[r²SCAN] SiC (No. 186), substitutional Te on the Si site at the (4,4) quadruple Shockley stacking fault on the (0001) plane, 4H polytype, Zhdanov symbol read towards the Si-terminated face, charge state q = 0: Q_Bader(Te), site nearest the fault plane = 1.22 e, nearest-neighbor distance of Te on the site nearest the fault plane = 2.09 angstrom, QTAIM charge of Te at a site remote from the fault = 1.24 e, distance between Te and its closest neighboring atom, far from the fault = 2.115 angstrom, relaxation volume Ω_rel in the bulk-like region distant from the fault = 11.2 Å³